Simulation summary

| crystal | symmetry | case | theory | lattice parameter a [Å] | average distance from the dopant site to its 16 nearest neighbors [Å] | change in cell volume per atom [%] |
|---|---|---|---|---|---|---|
| CaMgAl4 | F-43m | strontium dopant on a calcium site (SrCa), site fraction 1/8 | DFT-r2SCAN | 7.836 | 3.342 | 0.832 |